Compound, Space group, Method, Bulk modulus [GPa]
Rh2ZnIn2, P4/mbm, r2SCAN meta-GGA, 141
filled Re3B-type V₃PN, -, r2SCAN meta-GGA, 248
C₁₇H₁₇FO₂, "P1̄, #2", r2SCAN+rVV10, 13
Hf1 Rh4 Zr3, "P4/mmm, #123", r2SCAN meta-GGA, 178